DFT results

compound	space group	system	theory	remark	result	observed
hexagonal CsInO2(11-20) surface	P63/mmc	6.8 Å slab	LAK	-	conduction band minimum below the vacuum level 1.77 eV	-
hexagonal TaNb3C4	P-6m2	neutral Ta antisite on the Nb site (Ta(Nb)) (site 2 of 2), supercell size: 32 atoms, reference: pure elements	PET-OMat-S (machine-learned potential)	-	formation enthalpy -0.15 eV	-
trigonal GeBi3SbSe7	P3m1	neutral Ge antisite on the Se site (Ge(Se)) (site 7 of 7), supercell size: 36 atoms, reference: pure elements	DFT (LDA)	doubtful: it includes the strain energy of another functional's geometry	formation enthalpy 2.05 eV	-
Co4GeSi3	R3	neutral Ge vacancy, 32-atom cell, from the pure elements	MACE-MPA-0 (machine-learned potential)	-	formation enthalpy 1.16 eV	-
rhombohedral Ga4AlAs5	R3m	In replacing Ga (In(Ga)) (site 1 of 4), 1/12 substitution	PBE0@PBE	-	computed largest gap near E_F 1.647 eV; computed electronic gap between occupied and empty levels 1.647 eV	Al0.2Ga0.8As (alloy, F-43m): band gap = 1.7 eV (film, host layers of quantum well solar cell)
monoclinic In3PAsSb	Pm	neutral In antisite on the As site (In(As)) (site 1 of 2), supercell size: 24 atoms, reference: pure elements	PET-OMAD-S (machine-learned potential)	-	formation enthalpy 1.74 eV	-
tetragonal Zn2BVAs4	I-4	Ge replacing B (Ge(B)), 1/4 substitution	DFT (LDA)	doubtful: the moment doesn't fit the electron count, so bands are partly filled on this k-mesh	net spin magnetisation per cell 0.851 μ_B; maximum local spin moment 0.287 μ_B	-
monoclinic TaWSe4	C2/m	free-standing 2D crystal, 2 monolayers	PBE+D3(BJ)	-	mean NN distance 2.553 Å; height difference Δz between the highest and lowest atoms 9.758 Å; mean interlayer spacing ⟨d⟩ 6.334 Å	-